DFT-LDA predicts that Ag₆InSn intermetallic in No. 123 (+2% biaxial strain in the (001) plane) has a lattice strain perpendicular to the (001) planes of -3.259 %.

GGA-PBEsol gives Ga₂S₂Te in No. 109 (+0.8% biaxial strain in the (001) plane) a lattice strain perpendicular to the (001) planes of -0.407 %.

GGA-PBE predicts that MnFe₄ intermetallic in No. 139 (+2% biaxial strain in the (001) plane) (remark: doubtful) has a lattice strain perpendicular to the (001) planes of -1.444 %.

GGA-PBEsol predicts that ZrTaCu₂ intermetallic in No. 99 (+3% biaxial strain in the (001) plane) has a lattice strain perpendicular to the (001) planes of -4.823 %.

GGA-PBE gives Hf₂Au intermetallic in No. 139 (+4.5% biaxial strain in the (001) plane) a lattice strain perpendicular to the (001) planes of -5.896 %.

GGA-PBEsol predicts that chalcopyrite AgInSe2 in I-42d (+1% biaxial strain in the (001) plane) has a lattice strain perpendicular to the (001) planes of -1.511 %.

GGA-PBEsol predicts that Hf₂NiCu intermetallic in No. 38 (-0.5% biaxial strain in the (001) plane) (remark: doubtful) has a lattice strain perpendicular to the (001) planes of 0.427 %.

r²SCAN gives Ag2AlInTe4 in I-4 (-1.6% biaxial strain in the (001) plane) a lattice strain perpendicular to the (001) planes of 2.159 %.

GGA-PBEsol gives rutile GeO2 in P42/mnm (-1.2% biaxial strain in the (001) plane) a lattice strain perpendicular to the (001) planes of 0.795 %.

GGA-PBEsol gives NiPtAg₂Cu₄ intermetallic in No. 123 (-2.4% biaxial strain in the (001) plane) a lattice strain perpendicular to the (001) planes of 4.194 %.

GGA-PBEsol predicts that the titanium vanadium oxide TiVO₄ in No. 109 (+1.5% biaxial strain in the (001) plane) has a lattice strain perpendicular to the (001) planes of -1.083 %.

GGA-PBE gives BaSrTi2O6 in P4mm (+0.8% biaxial strain in the (001) plane) a lattice strain perpendicular to the (001) planes of -1.069 %.

r²SCAN predicts that NaMnVF6 in P42nm (+1% biaxial strain in the (001) plane) has a lattice strain perpendicular to the (001) planes of -0.820 %.

GGA-PBEsol predicts that the hafnium vanadium oxide HfVO₄ in No. 113 (+2% biaxial strain in the (001) plane) has a lattice strain perpendicular to the (001) planes of -1.239 %.

GGA-PBE predicts that FeNiB2 in I-4m2 (-3.6% biaxial strain in the (001) plane) has a lattice strain perpendicular to the (001) planes of 3.697 %.

PBE+D3(BJ) gives t-BaSnF₄ (-1.6% biaxial strain in the (001) plane) a lattice strain perpendicular to the (001) planes of 2.030 %.